Simulation summary

Crystal & Symmetry & System & Method & Remark & Result \\
\hline
β-silicon nitride & P6$_{3}$/m & As$_{\mathrm{N}}$ center, orientational average, charge state +2 on the 6h N site, relaxed to As_i–V_N-like geometry, electron-phonon scattering not included & r²SCAN + T-matrix and Boltzmann transport & this method missed its lab check on dopants that give free carriers; the defect's scattering is probably a little low; this method makes the pure crystal's conductivity far too high; a defect's relative effect may be much too large & threshold defect concentration (lowering the lattice thermal conductivity at 300 K by 10%) 1.5e+18 cm⁻³; threshold defect concentration (lowering the lattice thermal conductivity at 300 K by 50%) 2.4e+19 cm⁻³ \\
Mg at the Cu(111)/α-quartz SiO$_{2}$(0001) coincidence interface with O-terminated SiO$_{2}$ & - & substituting for Cu on the interface plane, one solute atom per 0.66 nm², matched at 4:1 surface cells, rotated by 0°, SiO2 strained by 2.8% and 2.8% & DFT (r2SCAN) & not checked against measurements; an idealized interface, with no sites tried inside the SiO2; the solute relaxes over 1 Å off that site & segregation energy from a substitutional site in bulk Cu (negative if bound) -1.53 eV \\
Ni(acac)2 adsorbed on Ni/Si-terminated NiSi(111) precovered with 1.3 acac per nm² & - & 1.54 nm² cell, acac: acetylacetonate & optB88-vdW//rev-vdW-DF2 & the same calculation in rev-vdW-DF2 missed its lab check on clean surfaces & adsorption energy (negative if bound) -2.14 eV \\
TaI5 adsorbed on Al-terminated Al3Ta(110) & - & - & optB88-vdW//rev-vdW-DF2 & the same calculation in rev-vdW-DF2 missed its lab check on binding energies; some starts fell apart, so it may be short-lived & harmonic free energy of adsorption at 10 Pa (200 °C) -1.24 eV; harmonic free energy of adsorption at 10 Pa (300 °C) -0.96 eV; harmonic free energy of adsorption at 10 Pa (400 °C) -0.68 eV \\
reaction Rh(acac)(cod)* → Rh(cyclo[CH2CH2CHCHCH2CHCHCH])(acac)* + H* on Rh(111) precovered with 10.2 H per nm² & - & 1.57 nm² cell, acac: acetylacetonate, cod: 1,5-cyclooctadiene & optB88-vdW//rev-vdW-DF2 & the same calculation in rev-vdW-DF2 missed its lab check on clean surfaces' barriers; it binds differently on the clean surface & energy of the transition state less that on the clean surface, both relative to the gas 0.48 eV \\
hexafluoroacetylacetone (enol) adsorbed on TiN(111), with a full layer of O in the places of the next N & - & molecular adsorbate, areal density 1.08 nm⁻² & vdW-DF2 & not checked against measurements; an idealized termination; a bond of the surface opens & adsorption energy (negative if bound) -1.36 eV \\
[Hf(NO$_{3}$)(OH)$_{3}$(H$_{2}$O)$_{3}$] species in an aqueous medium & - & capped octahedral, singlet, ligand bound by 1 O; ligand, in any protonation state: nitrate & B3LYP-D4/C-PCM with no outer waters & - & highest harmonic wavenumber 3826 cm-1 \\
AlI3 adsorbed on Al/Co-terminated CoAl(110) & - & - & detailed balance with unit sticking on rev-vdW-DF2 & this method missed its lab check on binding energies; an adsorbate has partly split & log10 of the desorption rate constant in s⁻¹ (200 °C) -19.5; log10 of the desorption rate constant in s⁻¹ (300 °C) -13.1; log10 of the desorption rate constant in s⁻¹ (400 °C) -8.7 \\